We ran r²SCAN on an O atom (bonded to 2 In, 1 Ga and 1 Zn; to 1 In, 1 Ga and 1 Zn without the defect; 2.73 Å from the defect) at an O vacancy (charge +2; the missing O was bonded to 2 In and 1 Ga; nearest metals In at 2.2 Å, Ga at 2.3 Å, Zn at 2.8 Å and In at 3.3 Å) in low-density amorphous InGaZnO4 (4.75 g/cm³) (remark: such values missed their lab check; a learned potential made the glass; includes a lasting rearrangement of the glass) and found that its quadrupole coupling C_Q of ¹⁷O is 3.48 MHz and its field-gradient asymmetry η is 0.08.